DFT-r2SCAN gives As4Ca3Si2 [#14] a hole eff. mass (b direction) of 0.57 m_0, a hole effective mass at 23° from the normal to the bc plane of 0.57 m_0 and a hole effective mass at 23° from the c axis of 1.2 m_0. DFT-r2SCAN gives Na2O8PTmW [#73] a hole eff. mass (b direction) of 8.2 m_0, a hole eff. mass (a direction) of 8.5 m_0 and a c-axis hole mass mh,c of 35 m_0. r²SCAN+rVV10 gives indium monochloride (InCl) [#63] a c-axis hole mass mh,c of 0.21 m_0, a hole eff. mass (a direction) of 0.34 m_0 and a hole eff. mass (b direction) of 1.8 m_0. r²SCAN+rVV10 predicts that I10RuY6 [#2] has a c-axis hole mass mh,c of 0.77 m_0, a hole effective mass along a direction 24° from [110] of 7.2 m_0 and a hole effective mass along a direction 9° from [1−10] of 15 m_0. DFT-r2SCAN predicts that SrCaSi [Pnma] has a hole eff. mass (a direction) of 0.47 m_0, a hole eff. mass (b direction) of 0.71 m_0 and a c-axis hole mass mh,c of 4.8 m_0. r²SCAN+U gives thallium cobalt trichloride (TlCoCl3) [#194] a basal-plane hole effective mass of 8.9 m_0 and a c-axis hole mass mh,c of 3.2 m_0. DFT-r2SCAN predicts that F6NaTlZn [#163] has a basal-plane hole effective mass of 26 m_0. r²SCAN+rVV10 gives Br8In3NaTl4 [#166] a basal-plane hole effective mass of 0.36 m_0 and a c-axis hole mass mh,c of 0.35 m_0. r²SCAN+rVV10 predicts that 1T-zirconium(IV) sulfide has a basal-plane hole effective mass of 2.7 m_0 and a c-axis hole mass mh,c of 0.34 m_0. DFT-r2SCAN gives TlPO4·H2O [#2] a hole mass mh at 10° off the b-axis of 2.6 m_0, a hole effective mass at 10° from the normal to the bc plane of 5.9 m_0 and a hole effective mass at 8° from the c axis of 11 m_0. DFT-r2SCAN gives NaSr2ReO6 [P21/c] a hole eff. mass (b direction) of 7.2 m_0, a hole effective mass at 16° from the c axis of 27 m_0 and a hole effective mass at 16° from the normal to the bc plane of 39 m_0. r²SCAN+U gives Co2O3Te [#15] a hole effective mass at 4° from the c axis of 0.39 m_0, a hole eff. mass (b direction) of 6.1 m_0 and a hole effective mass at 4° from the normal to the bc plane of 11 m_0. DFT-r2SCAN gives BaN6Np2Sr3 [#12] a hole eff. mass (b direction) of 5.8 m_0 and a c-axis hole mass mh,c of 24 m_0. r²SCAN+U+rVV10 predicts that I4Li2Mn [#121] has a basal-plane hole effective mass of 2.2 m_0 and a c-axis hole mass mh,c of 1.5 m_0. r²SCAN+rVV10 predicts that Br6InK2Na [#14] has a hole effective mass at 12° from the c axis of 4.0 m_0, a hole effective mass at 12° from the normal to the bc plane of 16 m_0 and a hole eff. mass (b direction) of 17 m_0. DFT-r2SCAN gives AgAlSe4Sn [#74] a c-axis hole mass mh,c of 0.55 m_0, a hole eff. mass (a direction) of 0.58 m_0 and a hole eff. mass (b direction) of 0.74 m_0. DFT-r2SCAN gives Rb2Al2O(BO3)2 [P21/c] a hole effective mass at 11° from the normal to the bc plane of 22 m_0. r²SCAN+U predicts that Mg4O9W2 [#15] has a hole effective mass at 15° from the c axis of 2.7 m_0, a hole effective mass at 15° from the normal to the bc plane of 5.8 m_0 and a hole eff. mass (b direction) of 24 m_0. r²SCAN+rVV10 gives C30H36B2O4 [#2] an effective mass of holes at 6° to the a-axis of 4.3 m_0. r²SCAN+rVV10 predicts that CdHgO8Re2 [#12] has a hole eff. mass (b direction) of 1.6 m_0 and a hole eff. mass (a direction) of 5.1 m_0. r²SCAN+rVV10 predicts that BrH2LuO2 [#62] has a c-axis hole mass mh,c of 1.1 m_0, a hole eff. mass (b direction) of 3.0 m_0 and a hole eff. mass (a direction) of 9.7 m_0. DFT-r2SCAN gives SSe2Zn3 [#9] an out-of-plane hole effective mass (⊥ ab) of 0.51 m_0, a hole eff. mass (a direction) of 0.88 m_0 and a hole eff. mass (b direction) of 0.96 m_0. r²SCAN+U+rVV10 predicts that Br6GeTlV [#149] has a basal-plane hole effective mass of 2.6 m_0 and a c-axis hole mass mh,c of 2.0 m_0. r²SCAN+rVV10 predicts that CsLiP2S8U [#167] has a c-axis hole mass mh,c of 38 m_0. r²SCAN+U+rVV10 gives Br6NpTlV [#163] a basal-plane hole effective mass of 47 m_0. r²SCAN+rVV10 predicts that C3H5N3O4S [#2] has a hole effective mass along a direction 7° from [1−10] of 3.5 m_0, a hole effective mass along a direction 15° from [110] of 7.1 m_0 and a hole effective mass at 4° from the normal to the ab plane of 31 m_0. r²SCAN+rVV10 predicts that C30H38N4O6S2 [#2] has an effective mass of holes at 2° to the a-axis of 11 m_0. r²SCAN+U+rVV10 predicts that Cl8Cs3MnNa3 [#166] has a basal-plane hole effective mass of 8.7 m_0. r²SCAN+rVV10 predicts that CaK2S4Sn [#121] has a basal-plane hole effective mass of 1.3 m_0 and a c-axis hole mass mh,c of 4.1 m_0. DFT-r2SCAN gives Ca2HfS4 [#55] a hole eff. mass (b direction) of 0.78 m_0, a c-axis hole mass mh,c of 0.85 m_0 and a hole eff. mass (a direction) of 1.8 m_0. r²SCAN+rVV10 predicts that C14H16O3 [P21/m] has a hole eff. mass (b direction) of 3.9 m_0 and a hole eff. mass (a direction) of 18 m_0. DFT-r2SCAN gives AcO5Pu [#71] a c-axis hole mass mh,c of 0.87 m_0, a hole eff. mass (a direction) of 4.1 m_0 and a hole eff. mass (b direction) of 8.7 m_0.